| Crystal | Space group | System | Method | Remark | Electronic DOS in a window of about ±0.4 eV centered on the Fermi energy [states/eV per atom] |
|---|---|---|---|---|---|
| Y<sub>2</sub>HfN<sub>3</sub> | #139 | - | MS-PBEl | - | 0.175 |
| Cs<sub>2</sub>HgF<sub>5</sub> | #123 | neutral F vacancy (VF) (5-fold site), 32-site supercell | HSE | - | 0.346 |
| 4H-niobium diselenide | #187 | Te at the Se position (TeSe) (site 1 of 4), 4.17% Te substitution | GFN1-xTB (tight binding) | - | 1.127 |
| Ba<sub>2</sub>NiBiO<sub>6</sub> | #139 | - | vdW-DF-C09 | doubtful | 0.787 |